Simulation summary

| Crystal | Symmetry | System | Functional | D(E) averaged from about 0.4 eV below to about 0.4 eV above E_F [states/eV per atom] |
|---|---|---|---|---|
| ordered Sn0.125Si0.375Ge0.5 | P3m1 | Bi replacing Sn (Bi_Sn), on 1 of 4 sublattice sites | DFT-r2SCAN | 0.129 |